Calculated properties

At the HSE06@PBE level, Al₄MgO₈Zn [F4̄3m] (-1% biaxial strain parallel to (111)) shows a theoretical smallest direct gap of 6.232 eV. Experiment gives unstrained MgO (Fm-3m) a band gap of 7.7 eV (direct, optical). At the PBE0@PBE level, magnesia [Fm3̄m] (+2.4% biaxial strain parallel to (001)) shows a theoretical smallest direct gap of 6.538 eV. At the HSE06 level, bismuth scandate [R3m] shows a theoretical smallest direct gap of 4.612 eV. At the LDA (VWN) level, BN [Fmm2] (+2.4% uniaxial strain along [100], other dimensions held) (remark: doubtful: it includes the strain energy of another functional's geometry) shows an energy relative to the unstrained cell of 26.02 meV/atom. At the PBE level, NbMo3N4 [P-6m2] (remark: doubtful: the average over energy may be far from the value at the Fermi level itself, and can even change the other way) shows a density of states within about 0.4 eV of the Fermi level of 0.457 states/eV per atom. According to r2SCAN, W3ReTe8 [P-6m2] (at 1.5 GPa) (remark: doubtful) has a density of states within about 0.4 eV of the Fermi level of 0.269 states/eV per atom. At the PBEsol level, CoCu3 [P63/mmc] shows a density of states within about 0.2 eV of the Fermi level of 1.129 states/eV per atom, a spin polarisation near the Fermi level of -70.93 % and a largest spin moment on one atom of 1.309 μB. At the GFN1-xTB (tight binding) level, SnSi4C2Ge3 [Cm] (-2% uniaxial strain along [001]) shows an energy relative to the unstrained cell of 4.004 meV/atom and a uniaxial stress, positive in tension of -3.476 GPa. At the HSE06@PBE level, BaMgSe₂ [R3̄m] (under 4 GPa) shows a theoretical band gap of 2.41 eV. According to PET-OMat-S (machine-learned potential), Ti3Pd3Ga2B [Amm2] has a lowest optical phonon at the zone centre (negative if imaginary) of 77.99 cm⁻¹. According to PBE, NbPtS₂Se₂ [P2/m] (remark: doubtful: it includes the strain energy of another functional's geometry) has a formation energy of -0.49 eV per atom. At the MACE-MPA-0 (machine-learned potential) level, HgIn₂Mg₂Sn [Pm] shows a volume of 24.6 Å³ per atom.